Calculated properties

| Crystal | Symmetry | Case | Method | Result |
|---|---|---|---|---|
| CoPt3Al2 | P4mm | on the lattice of CoNi3Al2 | optB88-vdW | calculated energy gap 0.00 eV |
| PtCo4Ti | No. 216 | - | vdW-DF-C09 | density of electronic states g(E) within roughly 0.2 eV on either side of the Fermi level 1.570 states/eV per atom; spin polarisation of the electronic states near the Fermi level -72.26 %; maximum atom-resolved spin moment 1.403 μB |
| Hf2GeSiO8 | No. 82 | - | LDA | calculated smallest valence-to-conduction band gap at the same k-point 4.595 eV |
| VNb3O10 | No. 6 | - | rev-vdW-DF2 | formation enthalpy -2.69 eV per atom |